Calculated properties

According to r2SCAN+rVV10, NiRh4Bi5 in Cmcm has a ρ$_{calc}$ of 12.30 g/cm3, a ΔE vs. competing phases of 45 meV atom⁻¹, a cohesive energy of 4.24 eV atom⁻¹ and an electronic density of states at the Fermi level N(E$_F$) of 0.62 per eV per atom.
At the r2SCAN level, YMnC in P4$_2$/nnm, tetragonal shows a bulk modulus B of 106 GPa.